Calculations on orthorhombic ordered Si0.5Sn0.5 (Pmma, #51) with DFT-r2SCAN (remark: without LO-TO splitting) yield an ω_max(Γ) of 406 cm⁻¹. Calculations on wurtzite beryllium monosulfide (+1.5% biaxial strain in the (11-20) plane, other dimensions held) with DFT-r2SCAN yield a computed band-gap energy of 4.1 eV. Experiment gives unstrained BeS (F-43m) a band gap of 5.5 eV. With PET-OMAD-S (machine-learned potential), we obtain for hcp titanium a B0 of 109 GPa. As measured, it has a bulk modulus of 107.7 GPa (293 K). Calculations on tetragonal ZnZr2Ti (P4/mmm, #123) with DFT-PBEsol (remark: doubtful: it relaxed to a cell whose proportions differ from the given one's by over 8%; without LO-TO splitting) yield an ω_max(Γ) of 235 cm⁻¹. With PET-OMat-S (machine-learned potential), we obtain for orthorhombic ZrAg5 (Cmmm, #65) a B0 of 95 GPa. With DFT-r2SCAN, we obtain for hexagonal WPt5 (P-62m, #189) (at 1.5 GPa) a lattice parameter a of 4.807 Å, a unit-cell edge length c of 4.553 Å, a volumetric mass density of 21.13 g cm⁻³, an average nearest-neighbor distance of 2.749 Å, a minimum distance from Pt to its nearest neighbors of 2.726 Å and a maximum first-shell Pt–neighbour separation r_max of 2.800 Å. With DFT (LDA), we obtain for trigonal NiCuP2 (P-3m1, #164) (remark: doubtful: it includes the strain energy of another functional's geometry) a formation energy from the elements of -0.3 eV atom⁻¹. With DFT-HSE06, we obtain for tetragonal KNa2BiO4 (I-42m, #121) an electron effective mass of 0.56 m0. Calculations on α-cristobalite SiO2 (P41212) (+3% uniaxial strain along [001], other dimensions held) with r2SCAN-L yield an energy relative to the unstrained structure of 0.693 meV per atom and a uniaxial stress σ (positive in tension) of 1.417 GPa. Calculations on tetragonal BaInAlTe4 (P4/nbm, #125) with DFT-r2SCAN yield an electron effective mass of 0.26 m0. Calculations on orthorhombic Rb4AuBr3 (Cmmm, #65) with DD-PBE0+SOC yield a computed band-gap energy of 5.1 eV. With DFT-PBEsol, we obtain for tetragonal AgLa3Y2 (P4/mmm, #123) a formation energy from the elements of 0.0 eV atom⁻¹. Calculations on orthorhombic BaCa2Zn2 (Cmmm, #65) with MACE-MPA-0 (machine-learned potential) (remark: doubtful: it relaxed to a cell whose proportions differ from the given one's by over 8%) yield a V/N of 33 Å³/atom. With PBEsol+DMFT, we obtain for cubic Ti3Rh (Pm-3n, #223) a largest long-lived d-shell local moment in the paramagnetic state of 0.225 μB, a maximum short-time (τ = 0) d-shell moment of 1.643 μB and a quasiparticle mass renormalization of 1.220. Calculations on tetragonal SrPdCuGe2 (I-4m2, #119) with DFT-r2SCAN (remark: without LO-TO splitting) yield an ω_max(Γ) of 206 cm⁻¹. With DFT-PBEsol, we obtain for cubic Sr6ZrO8 (Fm-3m, #225) (at 2 GPa) a V/N of 17 Å³/atom. With PET-MAD-S 1.6 (machine-learned potential), we obtain for monoclinic AlNb2Mo2W (Cm, #8) a G_Hill of 66.31 GPa, a Young's modulus (Voigt–Reuss–Hill average) of 176.6 GPa, a highest Gamma-point phonon wavenumber of the calculated cell of 326.0 cm⁻¹, a mixing enthalpy with respect to Cmmm AlNb2Mo3 and Cmmm AlNb2W3 of 8.891 meV per atom, a Poisson's ratio νH in the Hill approximation of 0.332 and a longitudinal acoustic velocity (polycrystalline average) of 5.131 km s⁻¹. With PET-OMat-S+D3(BJ) (machine-learned potential), we obtain for tetragonal B3N2As (I-4m2, #119) (at 7.5 GPa) a κl,avg (300 K) of 113.2 W m-1 K-1, a lattice contribution to the thermal conductivity normal to the c axis at room temperature of 138.6 W m-1 K-1 and a lattice thermal conductivity (κxx + κyy + κzz)/3 at room temperature with one isotope per element of 119.3 W m-1 K-1. Calculations on trigonal LuGeTe3 (P-31m, #162) with LMBJ yield a hole effective mass (harmonic mean over directions) of 0.370 m0. With DFT-HSE06, we obtain for cubic barium yttrium oxide (Fd-3m, #227) (+2.25% biaxial strain in the (110) plane, other dimensions held) a computed direct gap Eg,dir of 5.090 eV. With DFT-HSE06, we obtain for Sr6AlFeO2 (Fm-3m) (-1.5% uniaxial strain along [111], other dimensions held) a computed band-gap energy of 0.0 eV. With DFT-r2SCAN, we obtain for rhombohedral Sc2PbSnO6 (R3, #146) a hole effective mass (harmonic mean over directions) of 2.713 m0. Calculations on orthorhombic CoCuAg8 (Cmmm, #65) with DFT-PBEsol (remark: not the ground state) yield a total magnetic moment per atom of 0.1 Bohr magnetons per atom. Calculations on orthorhombic indium orthoarsenate (Cmcm, #63) with DFT-r2SCAN yield a minimum optical phonon frequency ω_min at the Γ point (imaginary modes negative) of 92.40 cm⁻¹, a κl,avg (300 K) of 10.09 W m-1 K-1 and a lattice thermal conductivity (κxx + κyy + κzz)/3 at room temperature with one isotope per element of 10.09 W m-1 K-1.